## amorphous ternary oxide containing gallium and zinc in a mole ratio of 1 to 5, O atom (bonded to 1 Ga and 3 Zn; 2.88 Å from the defect) at an O vacancy holding two H (charge 0; as two H on metals; the missing O was bonded to 1 Ga and 3 Zn; nearest metals Ga at 1.8 Å, Zn at 2.0 Å, Zn at 2.7 Å, Zn at 2.8 Å and Zn at 3.1 Å)
LAK on r2SCAN geometries results
remark: such values missed their lab check; a learned potential made the glass
quadrupole coupling C_Q of ¹⁷O: -1.51 MHz

## polar o-phase HfO2 (Pca21, No. 29) with S at an anion-site fraction of 1.56%, stress-free Hf32O63S supercell, uniform polarization switching through the Pbcm phase, oxygen passing through the cation planes
GGA-PBEsol results
remark: not checked against measurements
switching barrier: 150.2 meV per formula unit
energy of the reversed state relative to the start, with the dopants left in place: 0.1 meV per formula unit
spontaneous polarization (half the charge switched along c): 65.0 μC/cm²